## C54 TiSi<sub>2</sub> (Fddd, orthorhombic), interstitial hydrogen, in the lowest-energy configuration along its migration path
r²SCAN results
remark: a rival form or path lies close; not checked against measurements
lowest principal elastic dipole moment (positive sign: defect expands the lattice): 1.1 eV
P<sub>2</sub>, elastic dipole tensor eigenvalue with P<sub>1</sub> ≤ P<sub>2</sub> ≤ P<sub>3</sub> (positive for expansion): 2.1 eV
elastic dipole tensor, max. principal value (> 0 for expansion): 2.9 eV

## fluorinated silica glass (SiOF) at 7 at.% F (simulated as Si<sub>36</sub>F<sub>8</sub>O<sub>68</sub>), reaction Si-O + HCl → Si-Cl + H-O of one molecule with one Si-O bond, mean value for 3 representative bonds
r2SCAN on r2SCAN+rVV10 geometries results
remark: barely checked against measurements; the glass is a bond-switching model; probably about 0.2 eV too low, to judge by coupled cluster on molecules; at some sites the attacked bond doesn't fully break
saddle-point energy (isolated molecule + pristine glass taken as zero): 1.91 eV
activation energy relative to the molecule's lowest-energy state next to the bond: 1.63 eV

## Si2N2O (Cmc21), Zn on Si's site, in its lowest form at each charge
HSEsol results
remark: not checked against measurements
algebraically smallest eigenvalue of P<sub>ij</sub>, the elastic dipole tensor, in the -2 charge state with E<sub>F</sub> at the valence-band edge (positive if the crystal expands): 8.9 eV
middle eigenvalue of the elastic dipole tensor, charge state -2, E<sub>F</sub> at the valence band maximum (positive for lattice expansion): 13.3 eV
elastic dipole tensor, max. principal value (q = -2, E<sub>F</sub> at VBM, > 0 for expansion): 17.3 eV

## yttrium-doped wurtzite Al<sub>0.67</sub>Sc<sub>0.33</sub>N (8.33% of cation sites), (0001) film, in-plane biaxial strain +2%, a single quasi-random Al<sub>28</sub>Sc<sub>16</sub>Y<sub>4</sub>N<sub>48</sub> configuration
r2SCAN+rVV10 results
effective coordination number (ECN) of Al: 3.9
mean bond distance of Al to its bonded neighbours: 1.928 angstrom
effective coordination number (ECN) of Sc: 4.1
mean bond distance of Sc to its bonded neighbours: 2.108 angstrom
effective coordination number (ECN) of Y: 4.3
mean bond distance of Y to its bonded neighbours: 2.239 angstrom

## AsEt3 adsorbed on α-cristobalite SiO2(101) with 4.9 single silanols per nm², not dissociated, surface concentration 0.61E14 cm-2
HSE06-D3//r2SCAN+rVV10 results
remark: the same calculation in r2SCAN+rVV10 missed its lab check
adsorption energy (negative if bound): -0.82 eV

## interstitial Cl in amorphous InGaZnO<sub>4</sub> (cooling rate of 270 × 10¹² K/s), charge -1, as a chloride ion, with Cl bonded to Zn at 2.36 Å, In at 2.70 Å
r²SCAN results
remark: a learned potential made the glass
highest harmonic vibrational frequency of the defect atoms (host fixed): 259 cm^-1
AIM charge q(Cl) of that atom: -0.69 e

## gaseous MoCl4(OEt), name: tetrachloro(ethoxo)molybdenum
ωB97M-V without VV10//ωB97X-D3(BJ) results
remark: not checked against measurements
rotationally averaged electronic polarisability in the static limit: 20.3 Å^3

## N/Ti-terminated TiN(100) with adsorbed CH<sub>3</sub>I
detailed balance with unit sticking on r2SCAN+rVV10//rev-vdW-DF2 results
remark: the same calculation in rev-vdW-DF2 missed its lab check on binding energies
log10 of the rate constant for desorption in s⁻¹ at 200 °C: 9.0
log10 of the rate constant for desorption in s⁻¹ at 300 °C: 10.0
log10 of the rate constant for desorption in s⁻¹ at 400 °C: 10.6

## cubic Si (Fd-3m, cubic), substitutional Bi solute on the Si site at a coherent (111) twin boundary, q = 0, including its carrier, as in heavily doped material
r2SCAN (VASP) results
relaxation volume far from the fault: 13.3 Å^3

## beta-SiC, nitrogen at the carbon position next to a vacant carbon site, lowest-energy structure taken separately for each charge
DD-r2SCAN results
remark: not checked against measurements
relaxation volume ΔV<sub>rel</sub> of the +1 charge state, Fermi energy at the valence band edge: -5.0 Å^3
relaxation volume ΔV<sub>rel</sub> of the +1 charge state, Fermi energy at the conduction band edge: -5.3 Å^3
biaxial strain coefficient of the defect formation energy ((001) plane, tensile positive), lowest value over all orientations, charge state +1, Fermi energy at the valence-band edge: -30 meV/%
biaxial strain coefficient of the defect formation energy ((001) plane, tensile positive), highest value over all orientations, charge state +1, Fermi energy at the valence-band edge: 352 meV/%
minimum ∂E<sub>form</sub>/∂ε over orientations, uniaxial tension along [110] with lateral relaxation, charge state +1, Fermi level at E<sub>v</sub>: -35 meV/%
upper limit over orientations of the formation energy vs. tensile strain slope, uniaxial stress along [110], charge +1, Fermi energy at the valence band edge: 196 meV/%

## shorted FeCAP made of (111)-oriented Pca21 Hf<sub>0.5</sub>Zr<sub>0.5</sub>O<sub>2</sub> and Ru(0001) electrodes, 6 cation planes thick, ordered alloy, hcp Ru strained to fit the film, abrupt single-domain model, polarization counted from cubic fluorite, with 1/4 O removed for each outermost cation at its top interface, polarized toward the top interface
LDA on r2SCAN+rVV10 geometries results
remark: not checked against measurements
electric field across the film thickness (negative when opposing the polarisation): 0.4 MV/cm

## baddeleyite (ZrO<sub>2</sub>), palladium at the zirconium position, charge -2, atom: O with 1 Pd at 1.97 Å and 2 Zr at 2.00 to 2.15 Å, 2.0 Å from the defect
PBEsol ΔSCF on r2SCAN geometries results
remark: such values missed their lab check
ΔE<sub>B</sub>(O 1s) relative to the same site in the perfect lattice: -0.33 eV
O 1s XPS chemical shift vs. the mean of all oxygen sites in the defect-free crystal: -0.55 eV

## a-Ga-Zn-O (cation ratio Ga:Zn = 5:1), Ga atom (neighbours O at 1.81, 1.86 and 1.87 Å; H at 1.65 Å; nearest metal Ga at 2.72 Å; 1.65 Å from the defect) at an O vacancy holding one H (charge 0; as H on metal; the missing O was bonded to 2 Ga and 1 Zn; nearest metals Ga at 1.8 Å, Zn at 2.0 Å, Ga at 2.2 Å, Ga at 2.6 Å and Ga at 2.8 Å)
HSE06 on r2SCAN geometries results
remark: a learned potential made the glass; this form is never the stable one in HSE06
l = 0 component of the spin population in the atom's PAW augmentation sphere: 0.004 electrons
l = 1 projected spin population in the atom's PAW augmentation sphere: 0.018 electrons
on-site d spin population (PAW sphere): 0.004 electrons

## amorphous phase of In-Ga-Zn-O with 1:3:6 cation stoichiometry, hydroxyl's O at interstitial H (charge -1; with two electrons trapped on metals)
r²SCAN results
remark: such values missed their lab check; a learned potential made the glass; some sites may ionize in a larger cell; some sites include a lasting rearrangement of the glass; most sites are probably less stable than at charge +1
mean absolute nuclear quadrupole coupling constant C_Q of oxygen-17 across 16 sites: 5.43 MHz
min abs(C_Q) of ¹⁷O over 16 sites: 3.92 MHz
max abs(C_Q) of ¹⁷O over 16 sites: 7.43 MHz
1σ dispersion in the magnitude of C_Q (e²qQ/h) for ¹⁷O over 16 sites: 0.99 MHz
average absolute ¹⁷O quadrupole coupling constant C_Q for the 6 sites where O is bonded to 1 Ga and 2 Zn: 4.98 MHz
size of the quadrupole coupling C_Q of ¹⁷O (mean over the 3 sites where it's bonded to 2 Zn): 5.57 MHz

## BCl<sub>3</sub>(ads) on a-HfO<sub>2</sub>, OH site density 6.7 /nm², not dissociated, surface concentration 0.84E14 cm-2
HSE06-D3//r2SCAN+rVV10 results
remark: not checked against measurements; one small patch, and a learned potential made the glass; a bond of the surface opens
adsorption energy (negative if bound): -2.41 eV

## the reaction cyclo[CH(SiCl3)CHCHCHCH]* → cyclo[CH(SiCl2)CHCHCHCH]* + Cl* on Si-terminated tetragonal MoSi2(112)
harmonic transition-state theory on rev-vdW-DF2 results
remark: this method missed its lab check on barriers
log10 of the rate constant of the forward reaction in s⁻¹ at 200 °C: -2.7
log10 of the rate constant of the forward reaction in s⁻¹ at 300 °C: 0.3
log10 of the rate constant of the forward reaction in s⁻¹ at 400 °C: 2.4
log10 of the reactive sticking coefficient at 300 °C: -2.6